Calculations on the reaction CCHCH2CHCCHCH2CO* + O* → CCHCH2CHCCCH2CO* + OH* on Ir(111) with harmonic transition-state theory on rev-vdW-DF2 (remark: this method missed its lab check on barriers; the barrier may be too low, as DFT didn't follow the whole path) yield a lg(kf/s⁻¹) at 200 °C, site-normalised, unit coverages of 0.6, a lg(kf/s⁻¹) at 300 °C, site-normalised, unit coverages of 2.9, a lg(kf/s⁻¹) at 400 °C, site-normalised, unit coverages of 4.6 and a log10 of the backward rate constant in site⁻¹ s⁻¹ at 300 °C and unit coverages of 3.6.

Calculations on H atom transfer from adsorbed CH2CHNCH2 to the Si-terminated NiSi2(111) surface, leaving CH2CNCH2* with harmonic transition-state theory on optB88-vdW//rev-vdW-DF2 (remark: the same calculation in rev-vdW-DF2 missed its lab check on barriers) yield a log10(k1/s⁻¹), forward step, T = 200 °C of -0.1, a log10(k1/s⁻¹), forward step, T = 300 °C of 2.3, a log10(k1/s⁻¹), forward step, T = 400 °C of 4.0, a log10 of the backward rate constant in site⁻¹ s⁻¹ at 300 °C and unit coverages of 7.1 and a log10 of the reaction probability per incident gas molecule at 300 °C of -0.1.

With harmonic transition-state theory on rev-vdW-DF2, we obtain for the conversion of adsorbed N(CH3)2 and adsorbed NH3 into adsorbed HN(CH3)2 and adsorbed NH2 on N/Ti-terminated TiN(100) (remark: this method missed its lab check on barriers; a lower minimum lies just before the saddle) a lg(kf/s⁻¹) at 200 °C, site-normalised, unit coverages of 10.8, a lg(kf/s⁻¹) at 300 °C, site-normalised, unit coverages of 11.1 and a lg(kf/s⁻¹) at 400 °C, site-normalised, unit coverages of 11.4.

Calculations on the reaction Mo(NH2)(CO)2* → Mo(NH2)(CO)* + CO* on Mo/N-terminated β-Mo2N(001) with harmonic transition-state theory on optB88-vdW//rev-vdW-DF2 (remark: the same calculation in rev-vdW-DF2 missed its lab check on barriers; the surface itself rearranges) yield a log10(k1/s⁻¹), forward step, T = 200 °C of 1.9, a log10(k1/s⁻¹), forward step, T = 300 °C of 3.7 and a log10(k1/s⁻¹), forward step, T = 400 °C of 5.0.

Calculations on the reaction CH3CH2CH2* → CH3CHCH2* + H* on Ni/Si-terminated NiSi(010) (axes b < a < c) with harmonic transition-state theory on RPBE//rev-vdW-DF2 yield a log10(k1/s⁻¹), forward step, T = 200 °C of 0.9, a log10(k1/s⁻¹), forward step, T = 300 °C of 3.1, a log10(k1/s⁻¹), forward step, T = 400 °C of 4.7 and a log10 of the backward rate constant in site⁻¹ s⁻¹ at 300 °C and unit coverages of 0.5.

Calculations on loss of one H atom from adsorbed CH2NH2 to the surface, forming CH2NH* and H*, on Si-terminated MoSi2(112) in the tetragonal phase with harmonic transition-state theory on rev-vdW-DF2 (remark: this method missed its lab check on barriers; the surface itself rearranges) yield a log10(k1/s⁻¹), forward step, T = 200 °C of 3.5, a log10(k1/s⁻¹), forward step, T = 300 °C of 5.1, a log10(k1/s⁻¹), forward step, T = 400 °C of 6.2 and a log10 of the backward rate constant in site⁻¹ s⁻¹ at 300 °C and unit coverages of 1.9.

Calculations on the surface reaction Al(CH3)F* → Al(CH3)* + F* on the Al-terminated γ-TiAl(110) surface with harmonic transition-state theory on r²SCAN+rVV10//rev-vdW-DF2 (remark: the same calculation in rev-vdW-DF2 missed its lab check on barriers; the slab's lower magnetic state isn't used) yield a log10(k1/s⁻¹), forward step, T = 200 °C of 7.5, a log10(k1/s⁻¹), forward step, T = 300 °C of 8.5, a log10(k1/s⁻¹), forward step, T = 400 °C of 9.2 and a log10 of the backward rate constant in site⁻¹ s⁻¹ at 300 °C and unit coverages of 11.2.

Calculations on the reaction CH3C(CH2)C(CH3)CH2O* → dmbd* + O* on Ru(10-15) (dmbd: 2,3-dimethylbutadiene) with harmonic transition-state theory on optB88-vdW//rev-vdW-DF2 (remark: the same calculation in rev-vdW-DF2 missed its lab check on barriers) yield a log10(k1/s⁻¹), forward step, T = 200 °C of 5.3, a log10(k1/s⁻¹), forward step, T = 300 °C of 6.7, a log10(k1/s⁻¹), forward step, T = 400 °C of 7.7 and a log10 of the backward rate constant in site⁻¹ s⁻¹ at 300 °C and unit coverages of -4.7.

With harmonic transition-state theory on r²SCAN+rVV10//rev-vdW-DF2, we obtain for the reaction NO* → N* + O* on Sc/Si-terminated ScSi(010) (axes c < a < b) (remark: the same calculation in rev-vdW-DF2 missed its lab check on barriers) a log10(k1/s⁻¹), forward step, T = 200 °C of 12.8, a log10(k1/s⁻¹), forward step, T = 300 °C of 12.8 and a log10(k1/s⁻¹), forward step, T = 400 °C of 12.8.

Calculations on the reaction CH3OH* → CH2OH* + H* on Mo(110) precovered with 10.7 F per nm² (1.12 nm² cell) with harmonic transition-state theory on optB88-vdW//rev-vdW-DF2 (remark: the same calculation in rev-vdW-DF2 missed its lab check on clean surfaces' barriers; the layer rearranges into a lower form than its reference; the layer has a lower arrangement that the search missed; the barrier may be too high, as the path starts above the reactants' lowest state; counts from the reactant's rearranged layer; the top may be too high, as its layer is in a higher form than the reactant's) yield a log10(k1/s⁻¹), forward step, T = 200 °C of 0.8, a log10(k1/s⁻¹), forward step, T = 300 °C of 2.9 and a log10(k1/s⁻¹), forward step, T = 400 °C of 4.4.

With harmonic transition-state theory on rev-vdW-DF2, we obtain for TiHI3(a) + H(a) → TiI3(a) + H2(a) on Al3Ti(110) (Al-terminated) (remark: this method missed its lab check on barriers; the saddle is only one stage's, and another may be higher; DFT didn't follow the whole path) a lg(kf/s⁻¹) at 200 °C, site-normalised, unit coverages of 4.7, a lg(kf/s⁻¹) at 300 °C, site-normalised, unit coverages of 6.4, a lg(kf/s⁻¹) at 400 °C, site-normalised, unit coverages of 7.7 and a log10 of the backward rate constant in site⁻¹ s⁻¹ at 300 °C and unit coverages of 6.7.

Calculations on the reaction Al(CH3CH(CH2)CH3)2I* → Al(CH3CH(CH2)CH3)2* + I* on Al-terminated Al3Ta(110) with harmonic transition-state theory on r²SCAN+rVV10//rev-vdW-DF2 (remark: the same calculation in rev-vdW-DF2 missed its lab check on barriers; a lower path, on which other bonds change too, may exist) yield a log10(k1/s⁻¹), forward step, T = 200 °C of 4.6, a log10(k1/s⁻¹), forward step, T = 300 °C of 6.0, a log10(k1/s⁻¹), forward step, T = 400 °C of 7.1, a log10 of the backward rate constant in site⁻¹ s⁻¹ at 300 °C and unit coverages of 6.3 and a log10 of the reaction probability per incident gas molecule at 300 °C of 0.0.

Calculations on AlH(CH3)2* → Al(CH3)2* + H* on Al/Sc-terminated Al3Sc(111) with harmonic transition-state theory on r²SCAN+rVV10//rev-vdW-DF2 (remark: the same calculation in rev-vdW-DF2 missed its lab check on barriers) yield a log10(k1/s⁻¹), forward step, T = 200 °C of 12.9, a log10(k1/s⁻¹), forward step, T = 300 °C of 12.8, a log10(k1/s⁻¹), forward step, T = 400 °C of 12.8, a log10 of the backward rate constant in site⁻¹ s⁻¹ at 300 °C and unit coverages of 10.2 and a log10 of the reaction probability per incident gas molecule at 300 °C of 0.0.

With harmonic transition-state theory on optB88-vdW//rev-vdW-DF2, we obtain for the conversion of Ta(NH)Cl* + H* to Ta(NH)* + HCl* on the N termination of ε-TaN(10-11) (remark: the same calculation in rev-vdW-DF2 missed its lab check on barriers; freeing the products takes more than this barrier; probably too high; only an estimate, as no saddle converged; a reactant or product has no intact minimum) a lg(kf/s⁻¹) at 200 °C, site-normalised, unit coverages of -18.8, a lg(kf/s⁻¹) at 300 °C, site-normalised, unit coverages of -13.1 and a lg(kf/s⁻¹) at 400 °C, site-normalised, unit coverages of -9.1.

With harmonic transition-state theory on optB88-vdW//rev-vdW-DF2, we obtain for CHOH* → CH* + OH* on the Si-terminated ZrSi2(021) surface (c < a < b) (remark: the same calculation in rev-vdW-DF2 missed its lab check on barriers) a log10(k1/s⁻¹), forward step, T = 200 °C of 6.0, a log10(k1/s⁻¹), forward step, T = 300 °C of 7.3, a log10(k1/s⁻¹), forward step, T = 400 °C of 8.2 and a log10 of the backward rate constant in site⁻¹ s⁻¹ at 300 °C and unit coverages of -11.3.

Calculations on IrAl(110), Al/Ir-terminated: cyclo[CCCH2CH2CHCHCHCH2]* → cyclo[CCCH2CHCHCHCHCH2]* + H* with harmonic transition-state theory on r²SCAN+rVV10//rev-vdW-DF2 (remark: the same calculation in rev-vdW-DF2 missed its lab check on barriers) yield a log10(k1/s⁻¹), forward step, T = 200 °C of 6.0, a log10(k1/s⁻¹), forward step, T = 300 °C of 7.3, a log10(k1/s⁻¹), forward step, T = 400 °C of 8.2 and a log10 of the backward rate constant in site⁻¹ s⁻¹ at 300 °C and unit coverages of 0.1.